Crystal & Space group & Case & Functional & Remark & Result \\
\hline
Sr$_{2}$SnSbP & Cm, #8 & - & LAK & doubtful: it includes the strain energy of another functional's geometry & formation energy -0.79 eV/atom \\
Mn4BrClI10 & Imm2 & - & r2SCAN+rVV10 & - & volume 33.4 Å³ per atom \\
AgAuCl4 & - & Pb substituting for Ag in a sheet, 1 in 6 & r2SCAN+SOC & - & work function φ 5.91 eV \\
Ta2W9Mo & P-3m1 & (10-10) surface, 7.8 Å film & r2SCAN+D3(BJ)-ATM & - & E$_{surf}$ 4.01 J/m^2 \\